First-principles data

Crystal & System & Method & Remark & Result \\
\hline
reaction Al(C2H5)3* → Al(C2H5)2* + C2H5* on Al-terminated RuAl(100) precovered with 2.5 acac per nm² & 1.61 nm² cell, acac: acetylacetonate & harmonic transition-state theory on rev-vdW-DF2 & this method missed its lab check on clean surfaces' barriers; may be too fast, as any rise to the separated fragments isn't counted & log10 of the forward rate constant in s⁻¹ at 200 °C 0.8; log10 of the forward rate constant in s⁻¹ at 300 °C 2.9; log10 of the forward rate constant in s⁻¹ at 400 °C 4.5; log10 γ (reaction probability per gas-phase collision with the surface, no blocking by the layer, 300 °C) -8.5 \\
reaction Ni(CH3N(CH3)CH2C(CH3)O)(dmap)* → Ni(dmap)* + CH3N(CH3)CH2C(CH3)O* on Ni-terminated δ-Ni2Si(100) (axes b < a < c) & dmap: 1-dimethylamino-2-propoxide & harmonic transition-state theory on r²SCAN+rVV10//rev-vdW-DF2 & the same calculation in rev-vdW-DF2 missed its lab check on barriers & log10 of the forward rate constant in s⁻¹ at 200 °C 7.9; log10 of the forward rate constant in s⁻¹ at 300 °C 8.9; log10 of the forward rate constant in s⁻¹ at 400 °C 9.6; base-10 logarithm of the per-site reverse rate constant in s⁻¹ at 300 °C and unit coverages 4.1 \\
loss of one O atom from adsorbed HCHO to the Mo(110) surface, leaving CH$_{2}$* and O*, at a (CH$_{3}$)$_{3}$CN precoverage of 2.9 per nm² & 1.75 nm² cell & harmonic transition-state theory on optB88-vdW//rev-vdW-DF2 & the same calculation in rev-vdW-DF2 missed its lab check on clean surfaces' barriers & log10 of the forward rate constant in s⁻¹ at 200 °C 9.0; log10 of the forward rate constant in s⁻¹ at 300 °C 9.7; log10 of the forward rate constant in s⁻¹ at 400 °C 10.3; base-10 logarithm of the per-site reverse rate constant in s⁻¹ at 300 °C and unit coverages -6.7 \\
reaction Hf(CH3O)(MeCp)2(CH3)(NH3)* → Hf(CH3O)(MeCp)2(CH3)(NH2)* + H* on Hf/N-terminated HfN(100) & - & harmonic transition-state theory on rev-vdW-DF2 & this method missed its lab check on barriers; the barrier may be too low, as DFT didn't follow the whole path; the barrier may be far too high, as the path may not begin at the reactant's lowest pose & log10 of the forward rate constant in s⁻¹ at 200 °C -6.8; log10 of the forward rate constant in s⁻¹ at 300 °C -3.3; log10 of the forward rate constant in s⁻¹ at 400 °C -0.8; base-10 logarithm of the per-site reverse rate constant in s⁻¹ at 300 °C and unit coverages -5.4 \\
surface reaction CHCHCCO_ads → CHCHC_ads + CO_ads over Ir(100) & - & harmonic transition-state theory on optB88-vdW//rev-vdW-DF2 & the same calculation in rev-vdW-DF2 missed its lab check on barriers & log10 of the forward rate constant in s⁻¹ at 200 °C 9.0; log10 of the forward rate constant in s⁻¹ at 300 °C 9.8; log10 of the forward rate constant in s⁻¹ at 400 °C 10.3; base-10 logarithm of the per-site reverse rate constant in s⁻¹ at 300 °C and unit coverages 2.9 \\
reaction NiCp(NO)* → Ni(NO)* + (Cp)* on Al-terminated Ni2Al3(10-11) & - & harmonic transition-state theory on r²SCAN+rVV10//rev-vdW-DF2 & the same calculation in rev-vdW-DF2 missed its lab check on barriers; it probably has a faster way to split; no saddle, and the path may rise further & log10 of the forward rate constant in s⁻¹ at 200 °C 8.6; log10 of the forward rate constant in s⁻¹ at 300 °C 9.4; log10 of the forward rate constant in s⁻¹ at 400 °C 10.0; log10 of the reaction probability per incident gas molecule at 300 °C 0.0 \\
hydrogen transfer from cyclo[CH(CH$_{3}$)CH$_{2}$CH$_{2}$CH$_{2}$CH$_{2}$]* to the Al-terminated D0_23-ZrAl$_{3}$(110) surface, giving cyclo[C(CH$_{3}$)CH$_{2}$CH$_{2}$CH$_{2}$CH$_{2}$]* + H* & - & harmonic transition-state theory on RPBE//rev-vdW-DF2 & the reactant is unbound in this method, so this means little & log10 of the forward rate constant in s⁻¹ at 200 °C -4.4; log10 of the forward rate constant in s⁻¹ at 300 °C -1.5; log10 of the forward rate constant in s⁻¹ at 400 °C 0.5 \\
the reaction CH2CCHC(CH2)OH* → CH2CCHC(CH2)O* + H* on Ni/Si-terminated NiSi(010) (axes b < a < c) & - & harmonic transition-state theory on RPBE//rev-vdW-DF2 & - & log10 of the forward rate constant in s⁻¹ at 200 °C 4.8; log10 of the forward rate constant in s⁻¹ at 300 °C 6.1; log10 of the forward rate constant in s⁻¹ at 400 °C 7.0; base-10 logarithm of the per-site reverse rate constant in s⁻¹ at 300 °C and unit coverages 1.4; log10 of the reaction probability per incident gas molecule at 300 °C 0.0 \\
surface reaction Al(CH$_{3}$)$_{2}$_ads → Al(CH$_{3}$)_ads + CH$_{3}$_ads over Rh(100) & - & harmonic transition-state theory on r²SCAN+rVV10//rev-vdW-DF2 & the same calculation in rev-vdW-DF2 missed its lab check on barriers; the saddle is mainly another motion than the bond's breaking & log10 of the forward rate constant in s⁻¹ at 200 °C 11.1; log10 of the forward rate constant in s⁻¹ at 300 °C 11.3; log10 of the forward rate constant in s⁻¹ at 400 °C 11.3; base-10 logarithm of the per-site reverse rate constant in s⁻¹ at 300 °C and unit coverages 4.9 \\
bond-breaking step CH$_{3}$OH* → CH$_{3}$* + OH* on C54-TiSi$_{2}$(131) (a < b < c) terminated in Si/Ti & - & harmonic transition-state theory on RPBE//rev-vdW-DF2 & - & log10 of the forward rate constant in s⁻¹ at 200 °C 2.7; log10 of the forward rate constant in s⁻¹ at 300 °C 4.8; log10 of the forward rate constant in s⁻¹ at 400 °C 6.2; base-10 logarithm of the per-site reverse rate constant in s⁻¹ at 300 °C and unit coverages -6.3; log10 of the reaction probability per incident gas molecule at 300 °C -5.0 \\
CF$_{2}$C(O)CC(CF$_{3}$)O(ads) → CF$_{2}$C(O)CC(CF$_{2}$)O(ads) + F(ads) on Al/Cu-terminated η2-CuAl(001) in the b < c < a axis setting & - & harmonic transition-state theory on r²SCAN+rVV10//rev-vdW-DF2 & the same calculation in rev-vdW-DF2 missed its lab check on barriers & log10 of the forward rate constant in s⁻¹ at 200 °C 8.4; log10 of the forward rate constant in s⁻¹ at 300 °C 9.1; log10 of the forward rate constant in s⁻¹ at 400 °C 9.7; base-10 logarithm of the per-site reverse rate constant in s⁻¹ at 300 °C and unit coverages -1.7 \\
the reaction Ru(cod)(CO)3* → Ru(CO)3* + cod* on Ru(0001) precovered with 7.5 O per nm² & 1.59 nm² cell, cod: 1,5-cyclooctadiene & harmonic transition-state theory on optB88-vdW//rev-vdW-DF2 & the same calculation in rev-vdW-DF2 missed its lab check on clean surfaces' barriers; a ligand is bound by another atom than usual; the barrier may be far too high, as the path may not begin at the reactant's lowest pose; only an estimate, as no saddle converged; may be too fast, as any rise to the separated fragments isn't counted & log10 of the forward rate constant in s⁻¹ at 200 °C -1.3; log10 of the forward rate constant in s⁻¹ at 300 °C 2.0; log10 of the forward rate constant in s⁻¹ at 400 °C 4.4 \\
the reaction NH3* → NH2* + H* on Al/Co-terminated CoAl(110) precovered with 3.3 I per nm² & 0.91 nm² cell & harmonic transition-state theory on optB88-vdW//rev-vdW-DF2 & the same calculation in rev-vdW-DF2 missed its lab check on clean surfaces' barriers & log10 of the forward rate constant in s⁻¹ at 200 °C 4.3; log10 of the forward rate constant in s⁻¹ at 300 °C 5.7; log10 of the forward rate constant in s⁻¹ at 400 °C 6.8; base-10 logarithm of the per-site reverse rate constant in s⁻¹ at 300 °C and unit coverages 0.4 \\
reaction Co(acac)2* → Co(CH3C(O)CHC(CH2)O)(acac)* + H* on Si-terminated CoSi2(111) precovered with 2.7 N(CH3)2 per nm² & 1.49 nm² cell, acac: acetylacetonate & harmonic transition-state theory on optB88-vdW//rev-vdW-DF2 & the same calculation in rev-vdW-DF2 missed its lab check on clean surfaces' barriers; may be too fast, as any rise to the separated fragments isn't counted & log10 of the forward rate constant in s⁻¹ at 200 °C 3.8; log10 of the forward rate constant in s⁻¹ at 300 °C 5.2; log10 of the forward rate constant in s⁻¹ at 400 °C 6.2; log10 γ (reaction probability per gas-phase collision with the surface, no blocking by the layer, 300 °C) 0.0 \\
transfer of one iodine atom from AlI$_{3}$* to the surface, leaving AlI$_{2}$*, on Cl-modified NiAl(110) (Al/Ni-terminated, 7.5 preadsorbed Cl/nm²) & 0.94 nm² cell & harmonic transition-state theory on rev-vdW-DF2 & this method missed its lab check on clean surfaces' barriers; it may split as it lands; the saddle has no imaginary mode on a rigid slab; may be too fast, as any rise to the separated fragments isn't counted & log10 of the forward rate constant in s⁻¹ at 200 °C 8.1; log10 of the forward rate constant in s⁻¹ at 300 °C 8.8; log10 of the forward rate constant in s⁻¹ at 400 °C 9.4 \\
the reaction Co(iPr-dad)2* → Co(CH3CH(CH3)NCHCNCH(CH3)CH3)(iPr-dad)* + H* on Co/Si-terminated CoSi(100) precovered with 20.5 Co per nm² & 1.56 nm² cell, iPr-dad: 1,4-diisopropyl-1,4-diazabutadiene & harmonic transition-state theory on optB88-vdW//rev-vdW-DF2 & the same calculation in rev-vdW-DF2 missed its lab check on clean surfaces' barriers; the surface itself rearranges; DFT didn't follow the whole path; may be too fast, as any rise to the separated fragments isn't counted & log10 of the forward rate constant in s⁻¹ at 200 °C 6.9; log10 of the forward rate constant in s⁻¹ at 300 °C 8.0; log10 of the forward rate constant in s⁻¹ at 400 °C 8.7 \\
cleavage of iodine from surface-bound SiBrI$_{3}$, with SiBrI$_{2}$ and I both staying adsorbed, on Mo$_{5}$Si$_{3}$(110) terminated by silicon & - & harmonic transition-state theory on rev-vdW-DF2 & this method missed its lab check on barriers; the barrier may be too low, as DFT didn't follow the whole path & log10 of the forward rate constant in s⁻¹ at 200 °C 9.8; log10 of the forward rate constant in s⁻¹ at 300 °C 10.3; log10 of the forward rate constant in s⁻¹ at 400 °C 10.6; base-10 logarithm of the per-site reverse rate constant in s⁻¹ at 300 °C and unit coverages 5.2; log10 of the reaction probability per incident gas molecule at 300 °C 0.0 \\
dissociation of adsorbed CCHCHCHCHC into adsorbed CCHCHCCHC and H on Mo/Si-terminated tetragonal MoSi$_{2}$(110) & - & harmonic transition-state theory on optB88-vdW//rev-vdW-DF2 & the same calculation in rev-vdW-DF2 missed its lab check on barriers; the barrier may be too low, as DFT didn't follow the whole path & log10 of the forward rate constant in s⁻¹ at 200 °C 4.1; log10 of the forward rate constant in s⁻¹ at 300 °C 5.7; log10 of the forward rate constant in s⁻¹ at 400 °C 6.9; base-10 logarithm of the per-site reverse rate constant in s⁻¹ at 300 °C and unit coverages 5.2 \\